First-principles data

Q: What does ωB97M-V//ωB97X-D3(BJ) give for gaseous Mo(allyl)⁺ (cation of: (allyl)molybdenum)?
A: The ground-state 2S + 1 value is 5.

Q: What does ωB97M-V//ωB97X-D3(BJ) give for gaseous SbHCl⁻ (anion of: chlorohydridoantimony)?
A: The ground-state 2S + 1 value is 1.

Task: estimate the ωB97M-V//ωB97X-D3(BJ) result for gaseous HfCl2(NH3) (name: amminedichlorohafnium) (remark: spin-contaminated).
Answer: ground-state 2S + 1 value 1

Task: estimate the ωB97M-V//PBE0-D3(BJ) result for gaseous Cu(nacnac) (nacnac: N,N'-dimethyl-2,4-pentanediiminato).
Answer: spin multiplicity of the lowest-energy spin state 1

Q: What does ωB97M-V//PBE0-D3(BJ) give for gaseous Co(tfac)2 (tfac: trifluoroacetylacetonato)?
A: The spin multiplicity of the lowest-energy spin state is 4.

Q: What does ωB97M-V//ωB97X-D3(BJ) give for gaseous RuF(CO)2⁺ (cation of: dicarbonylfluororuthenium) (remark: a ground state's spin is unsure)?
A: The ground-state 2S + 1 value is 1.

Q: What does ωB97M-V//PBE0-D3(BJ) give for gaseous Cr(PF3)4?
A: The spin multiplicity of the lowest-energy spin state is 1.

Task: estimate the ωB97M-V//PBE0-D3(BJ) result for gaseous MoOI3.
Answer: multiplicity of the lowest-energy spin state 2

Q: What does ωB97M-V//ωB97X-D3(BJ) give for gaseous WHCl4⁻ (anion of: tetrachlorohydridotungsten)?
A: The ground-state 2S + 1 value is 3.

Q: What does ωB97M-V//ωB97X-D3(BJ) give for gaseous ZrCp(NH2)⁺ (cation of: amido(cyclopentadienyl)zirconium)?
A: The ground-state 2S + 1 value is 2.

Task: estimate the ωB97M-V//ωB97X-D3(BJ) result for gaseous VH3⁺ (rearranged, cation of: vanadium trihydride).
Answer: ground-state 2S + 1 value 4

Q: What does ωB97M-V//ωB97X-D3(BJ) give for gaseous RuBr(CO)2 (name: bromodicarbonylruthenium)?
A: The ground-state 2S + 1 value is 2.

Q: What does ωB97M-V//ωB97X-D3(BJ) give for gaseous Mo(NtBu)(NMe2)2⁻ (anion of: (tert-butylimido)bis(dimethylamido)molybdenum)?
A: The ground-state 2S + 1 value is 2.

Task: estimate the ωB97M-V//ωB97X-D3(BJ) result for gaseous Mo(N(SiH3)2)Cl4.
Answer: 2S + 1 of the lowest-energy spin state 2

Task: estimate the ωB97M-V//ωB97X-D3(BJ) result for gaseous Bi(OH)⁻ (anion of: hydroxobismuth).
Answer: ground-state 2S + 1 value 2

Q: What does ωB97M-V//ωB97X-D3(BJ) give for gaseous FeI2(CO)2⁻ (anion of: dicarbonyldiiodoiron)?
A: The ground-state 2S + 1 value is 4.

Q: What does ωB97M-V//ωB97X-D3(BJ) give for gaseous GaH2(AsH3)⁻ (anion of: (arsine)dihydridogallium)?
A: The ground-state 2S + 1 value is 1.

Q: What does ωB97M-V//ωB97X-D3(BJ) give for gaseous Mo(CO)(PF3)⁺ (cation of: carbonyl(trifluorophosphine)molybdenum) (remark: a ground state's spin is unsure)?
A: The ground-state 2S + 1 value is 6.

Task: estimate the ωB97M-V//ωB97X-D3(BJ) result for gaseous MnCl(CO)2 (name: dicarbonylchloromanganese).
Answer: ground-state 2S + 1 value 5

Task: estimate the ωB97M-V//ωB97X-D3(BJ) result for gaseous InMeBr⁻ (anion of: bromo(methyl)indium).
Answer: ground-state 2S + 1 value 1

Task: estimate the ωB97M-V//ωB97X-D3(BJ) result for gaseous Ta(SH)2⁺ (rearranged, cation of: bis(sulfanyl)tantalum).
Answer: ground-state 2S + 1 value 1

Task: estimate the ωB97M-V//ωB97X-D3(BJ) result for gaseous WHCl2⁻ (anion of: dichlorohydridotungsten).
Answer: ground-state 2S + 1 value 5

Task: estimate the ωB97M-V//ωB97X-D3(BJ) result for gaseous VBr3 (name: vanadium tribromide).
Answer: ground-state 2S + 1 value 3

Q: What does ωB97M-V//ωB97X-D3(BJ) give for gaseous NiHCl⁺ (rearranged, cation of: chlorohydridonickel)?
A: The ground-state 2S + 1 value is 2.